[SevenNet-0 (machine-learned potential)] orthorhombic Au8Ag3In2 (#65): shear modulus (VRH average) = 14.46 GPa, E_VRH = 41.00 GPa, Poisson's ratio νH in the Hill approximation = 0.418, polycrystalline longitudinal sound velocity = 2.818 km s⁻¹, S-wave velocity of the polycrystalline material = 1.058 km s⁻¹, θD^el = 129.4 K
[MACE-MPA-0 (machine-learned potential)] monoclinic Fe2PtCoNi5 (#8): shear modulus (VRH average) = 95.39 GPa, E_VRH = 247.8 GPa, maximum phonon frequency at Γ (simulation cell) = 236.6 1/cm, energy relative to the composition-weighted average of Fe2PtNi6 and Fe2PtCo6 in their C2/m forms = 1.348 meV atom⁻¹, Poisson's ratio νH in the Hill approximation = 0.299, polycrystalline longitudinal sound velocity = 5.681 km s⁻¹
[PET-OMat-S (machine-learned potential)] cubic YbPd3 (#221): shear modulus (VRH average) = 57.47 GPa, E_VRH = 150.5 GPa, second-order elastic constant C11 = 180.3 GPa, second-order elastic constant C12 = 107.0 GPa, second-order elastic constant C44 = 77.73 GPa, Poisson's ratio νH in the Hill approximation = 0.309
[PET-OMAD-S (machine-learned potential)] rhombohedral Sr2CuSi (#160): shear modulus (VRH average) = 36.09 GPa, E_VRH = 80.66 GPa, second-order elastic constant C11 = 72.70 GPa, second-order elastic constant C12 = 12.28 GPa, second-order elastic constant C13 = 6.80 GPa, second-order elastic constant C33 = 126.9 GPa
[PET-OMat-S+D3(BJ) (machine-learned potential)] monoclinic MgAl2Se2S2 (#5): shear modulus (VRH average) = 21.29 GPa, E_VRH = 55.05 GPa, maximum phonon frequency at Γ (simulation cell) = 462.9 1/cm, energy relative to the composition-weighted average of MgAl2Se4 and MgAl2S4 in their I-42m forms = 2.341 meV atom⁻¹, Poisson's ratio νH in the Hill approximation = 0.293, polycrystalline longitudinal sound velocity = 4.820 km s⁻¹
[PET-OMAD-S (machine-learned potential)] Cd2Zn3S2Se3 (R3m): shear modulus (VRH average) = 23.20 GPa, E_VRH = 61.75 GPa, second-order elastic constant C11 = 94.98 GPa, second-order elastic constant C12 = 43.64 GPa, second-order elastic constant C13 = 39.65 GPa, second-order elastic constant C33 = 112.1 GPa
[DFT-PBEsol] monoclinic Al4SeS3Te2 (#8): shear modulus (VRH average) = 19.19 GPa, E_VRH = 46.56 GPa, maximum phonon frequency at Γ (simulation cell) = 465.1 1/cm, energy relative to the composition-weighted average of Al2Se2Te and Al2S2Te in their I41md forms = 0.811 meV atom⁻¹, Poisson's ratio νH in the Hill approximation = 0.213, polycrystalline longitudinal sound velocity = 3.884 km s⁻¹
[PET-MAD-S 1.6+D3(BJ) (machine-learned potential)] tetragonal NaAlPo2 (#140): shear modulus (VRH average) = 11.04 GPa, E_VRH = 28.74 GPa, second-order elastic constant C11 = 29.46 GPa, second-order elastic constant C12 = 24.41 GPa, second-order elastic constant C13 = 11.09 GPa, second-order elastic constant C33 = 69.72 GPa